{"compound": "Cd2Si2AsP3", "space_group": "C2", "method": "r2SCAN meta-GGA", "powder d [pm/V]": 72.3, "largest d with pump and harmonic polarised alike [pm/V]": 101, "Miller ratio [pm/V]": 0.099}
{"compound": "GaNaO4Si", "space_group": "P63, No. 173", "method": "r2SCAN meta-GGA", "powder d [pm/V]": 0.13, "largest d with pump and harmonic polarised alike [pm/V]": 0.27, "Miller ratio [pm/V]": 0.032}
{"compound": "Ba2InLaS5", "space_group": "Cmc21, No. 36", "method": "r2SCAN meta-GGA", "powder d [pm/V]": 6.38, "largest d with pump and harmonic polarised alike [pm/V]": 11.2, "Miller ratio [pm/V]": 0.073}
{"compound": "Ga2SeTe2", "space_group": "Cc, No. 9", "method": "r2SCAN meta-GGA", "powder d [pm/V]": 45.9, "largest d with pump and harmonic polarised alike [pm/V]": 109, "Miller ratio [pm/V]": 0.124}
{"compound": "MgS", "space_group": "F-43m", "method": "r2SCAN meta-GGA", "powder d [pm/V]": 1.18, "largest d with pump and harmonic polarised alike [pm/V]": 1.61, "refractive index": 1.939, "Miller ratio [pm/V]": 0.056, "experimental value": "MgS (B1, Fm-3m): refractive index = 2.271 (at 589 nm)"}
{"compound": "BeF3Rb", "space_group": "P212121, No. 19", "method": "r2SCAN meta-GGA", "powder d [pm/V]": 0.01, "largest d with pump and harmonic polarised alike [pm/V]": 0.02, "Miller ratio [pm/V]": 0.021}
{"compound": "CuLa3S7Si", "space_group": "P63, No. 173", "method": "r2SCAN meta-GGA", "powder d [pm/V]": 1.79, "largest d with pump and harmonic polarised alike [pm/V]": 2.09, "Miller ratio [pm/V]": 0.011}
{"compound": "MgZnTe2", "space_group": "P3m1", "method": "r2SCAN meta-GGA", "powder d [pm/V]": 18.0, "largest d with pump and harmonic polarised alike [pm/V]": 25.3, "Miller ratio [pm/V]": 0.122}